Calculated properties

amorphous InGaZnO4 generated with a cooling rate of 3 K/ps, O atom (bonded to 2 In, 1 Ga and 1 Zn; 3.20 Å from the defect) at an O vacancy holding one H (charge +1; as H on metal; the missing O was bonded to 1 Ga and 2 Zn; nearest metals Ga at 1.5 Å, Zn at 2.0 Å, Zn at 2.6 Å, Ga at 2.9 Å and Ga at 2.9 Å) by r2SCAN meta-GGA (remark: such values missed their lab check; a learned potential made the glass; includes a lasting rearrangement of the glass) => ¹⁷O quadrupole coupling C_Q (eQV_zz/h) 2.13 MHz, quadrupole asymmetry parameter η 0.30